First-principles data

With r²SCAN, we obtain for the (110) KNaGeO3 surface in Pna21, No. 33 a surface formation energy of 0.64 J/m². Calculations on the (110) B2 IrAl surface in Pm-3m, No. 221 with r²SCAN yield a surface formation energy of 1.97 J/m². Calculations on the (101) HgSnAs2 surface in I-42d, No. 122 with r²SCAN+rVV10 yield a surface formation energy of 0.52 J/m². With r²SCAN, we obtain for the (100) surface of Zn8Ge3Si4CP16 in I-4 (remark: perhaps lowered by a distortion) a surface formation energy of 0.97 J/m². Calculations on the (116) In2AlAs3 surface in I-4m2, No. 119 with r²SCAN yield a surface formation energy of 0.64 J/m². Calculations on the (10-12) Zn2Mo3O8 surface in P63mc, No. 186 with r²SCAN+U+rVV10 (remark: may be polar) yield a surface formation energy of 1.65 J/m². Calculations on the (310) spinel LiTi2O4 surface in Fd-3m, No. 227 with r²SCAN yield a surface formation energy of 1.31 J/m². Calculations on the (10-11) Re2B3 surface in P63/mmc, No. 194 with r²SCAN yield a surface formation energy of 3.64 J/m². With r²SCAN, we obtain for the (210) spinel CuCr2Te4 surface a surface formation energy of 0.63 J/m². With r²SCAN+rVV10, we obtain for the (20-1) Pb4Sn11VTe16 surface in Cm, No. 8 a surface formation energy of 0.35 J/m². With r²SCAN, we obtain for the (20-1) Fe7Ga3 surface in C2/m, No. 12 a surface formation energy of 1.87 J/m². With r²SCAN, we obtain for the (0001) surface of AlHf3N2 in P63/mmc a surface formation energy of 2.28 J/m². With r²SCAN, we obtain for the (001) surface of Y2ZnS4 in Pnma a surface formation energy of 0.73 J/m². Calculations on the (112) TiNb2B4 surface in Immm, No. 71 with GGA-PBEsol yield a surface formation energy of 3.36 J/m². With r²SCAN, we obtain for the (100) chalcopyrite-type NaPN2 surface a surface formation energy of 1.76 J/m². Calculations on the (10-11) MgAl10O16 surface in R3m, No. 160 with r²SCAN+rVV10 (remark: may be polar) yield a surface formation energy of 1.95 J/m². Calculations on the (111) Ti5Ir surface in Cmmm, No. 65 with r²SCAN yield a surface formation energy of 2.14 J/m². Calculations on the (100) surface of Th2CI3 in Pbcn with r²SCAN+D4 yield a surface formation energy of 0.18 J/m². With r²SCAN, we obtain for the (001) RbLa20Ag3S32 surface in I-4, No. 82 a surface formation energy of 0.69 J/m². Calculations on the (100) surface of LiHf3N4 in I4/mmm with r²SCAN yield a surface formation energy of 1.38 J/m². With r²SCAN+rVV10, we obtain for the (0001) SrAlSiH surface in P3m1, No. 156 (remark: may be polar) a surface formation energy of 0.93 J/m². Calculations on the (110) BaAlBO4 surface in C2, No. 5 with r²SCAN yield a surface formation energy of 0.56 J/m². Calculations on the (010) K-phase YSiO2N surface in C2/c, No. 15 with r²SCAN yield a surface formation energy of 1.59 J/m². Calculations on the (001) Cs3IO5 surface in P4/nmm, No. 129 with r²SCAN yield a surface formation energy of 0.33 J/m². Calculations on the (331) Ta2NbRe surface in Fm-3m, No. 225 with r²SCAN yield a surface formation energy of 3.04 J/m². With r²SCAN+rVV10, we obtain for the (101) MgZn2Se3 surface in Cc, No. 9 a surface formation energy of 0.58 J/m². With r²SCAN+U+rVV10, we obtain for the (311) HgFe2O4 surface in Fd-3m, No. 227 (remark: perhaps lowered by a distortion) a surface formation energy of 1.25 J/m². With r²SCAN, we obtain for the (011) K2Cd2O3 surface in P21/c, No. 14 a surface formation energy of 0.58 J/m². With r²SCAN, we obtain for the (11-1) Au2Ga2TeS3 surface in C2, No. 5 (remark: perhaps lowered by a distortion) a surface formation energy of 0.24 J/m². With r²SCAN, we obtain for the (20-3) Y8Sc7CrO24 surface in P-1, No. 2 a surface formation energy of 1.38 J/m². With r²SCAN+rVV10, we obtain for the (001) tetragonal LiInO2 surface a surface formation energy of 1.13 J/m². Calculations on the (111) NbMo4Si3 surface in I4/mcm, No. 140 with r²SCAN yield a surface formation energy of 2.42 J/m².